HSE06 gives a Pb atom occupying a Ca lattice site in cubic antiperovskite Ca3GeO (1 in 21) an a-axis lattice constant of 4.732 Å, an average bond length at the dopant site (2 nearest neighbors) of 2.549 Å and a relative change in volume per atom of 0.952 %.
r²SCAN gives a P atom occupying a Ge lattice site (site 3 of 6) in Sn2SiGe3 (space group P1) (1 in 12) an a-axis lattice constant of 4.204 Å, a lattice parameter b of 7.288 Å, a lattice parameter c of 11.05 Å, an average bond length at the dopant site (4 nearest neighbors) of 2.503 Å and a relative change in volume per atom of 0.056 %.